First-principles data

Mg3Cd (P63/mmc) was studied in r2SCAN, where its formation enthalpy equals -0.1 eV/atom. In the lab, Mg3Cd (P63/mmc) shows a formation enthalpy of -22.6 kJ/mol for Mg3Cd (DO19).
SrCaMg2Si2 (Pmc21, No. 26) was studied in r2SCAN, where its formation enthalpy equals -0.5 eV/atom.